Simulation summary

| Formula | Space group | Functional | Result |
|---|---|---|---|
| ZnPtPdZr | I-4m2 | r2SCAN | Zr 4d projected DOS at the Fermi level (states/eV per Zr atom) 0.37; Pd 4d projected DOS at the Fermi level (states/eV per Pd atom) 0.24; Pt 5d projected DOS at the Fermi level (states/eV per Pt atom) 0.14; Zn 3d projected DOS at the Fermi level (states/eV per Zn atom) 0.005 |
| Ga2Al5 | R-3m | r2SCAN | Ga 4s projected DOS at the Fermi level (states/eV per Ga atom) 0.11; Ga 4p projected DOS at the Fermi level (states/eV per Ga atom) 0.25; Al 3p projected DOS at the Fermi level (states/eV per Al atom) 0.26 |
| PtLaGe3 | P2/m | r2SCAN | La 5d projected DOS at the Fermi level (states/eV per La atom) 0.45; La 4f projected DOS at the Fermi level (states/eV per La atom) 0.074; Pt 5d projected DOS at the Fermi level (states/eV per Pt atom) 0.18; Ge 4s projected DOS at the Fermi level (states/eV per Ge atom) 0.033; Ge 4p projected DOS at the Fermi level (states/eV per Ge atom) 0.20 |
| VCr2Te6 | C2/m | r2SCAN+rVV10 | Cr 3d projected DOS at the Fermi level (states/eV per Cr atom) 0.21; V 3d projected DOS at the Fermi level (states/eV per V atom) 0.93; Te 5s projected DOS at the Fermi level (states/eV per Te atom) 0.006; Te 5p projected DOS at the Fermi level (states/eV per Te atom) 0.31 |
| Sr2AgSi | P21/m | r2SCAN | Sr 4d projected DOS at the Fermi level (states/eV per Sr atom) 0.55; Ag 4d projected DOS at the Fermi level (states/eV per Ag atom) 0.048; Si 3p projected DOS at the Fermi level (states/eV per Si atom) 0.75 |
| AlCoPa | P-62m | r2SCAN | Pa 6d projected DOS at the Fermi level (states/eV per Pa atom) 0.36; Pa 5f projected DOS at the Fermi level (states/eV per Pa atom) 0.79; Co 3d projected DOS at the Fermi level (states/eV per Co atom) 0.28; Al 3p projected DOS at the Fermi level (states/eV per Al atom) 0.17 |
| RhRuTa6 | I4/mmm | r2SCAN | Ta 5d projected DOS at the Fermi level (states/eV per Ta atom) 0.44; Ru 4d projected DOS at the Fermi level (states/eV per Ru atom) 0.42; Rh 4d projected DOS at the Fermi level (states/eV per Rh atom) 0.64 |
| TaNi12Sn3 | P4/mmm | r2SCAN | Ta 5d projected DOS at the Fermi level (states/eV per Ta atom) 0.11; Ni 3d projected DOS at the Fermi level (states/eV per Ni atom) 0.22; Sn 5s projected DOS at the Fermi level (states/eV per Sn atom) 0.003; Sn 5p projected DOS at the Fermi level (states/eV per Sn atom) 0.19 |
| GaWCo2 | P4/mmm | r2SCAN | Co 3d projected DOS at the Fermi level (states/eV per Co atom) 0.33; W 5d projected DOS at the Fermi level (states/eV per W atom) 0.43; Ga 4s projected DOS at the Fermi level (states/eV per Ga atom) 0.014; Ga 4p projected DOS at the Fermi level (states/eV per Ga atom) 0.069 |
| Pt5FeMn2 | Cmmm | r2SCAN | Mn 3d projected DOS at the Fermi level (states/eV per Mn atom) 0.14; Fe 3d projected DOS at the Fermi level (states/eV per Fe atom) 0.82; Pt 5d projected DOS at the Fermi level (states/eV per Pt atom) 0.34 |
| Sc5Ge3 | P63/mcm | r2SCAN | Sc 3d projected DOS at the Fermi level (states/eV per Sc atom) 0.78; Ge 4s projected DOS at the Fermi level (states/eV per Ge atom) 0.005; Ge 4p projected DOS at the Fermi level (states/eV per Ge atom) 0.060 |
| ZnP3 | Pmmn | r2SCAN | Zn 3d projected DOS at the Fermi level (states/eV per Zn atom) 0.001; P 3p projected DOS at the Fermi level (states/eV per P atom) 0.067 |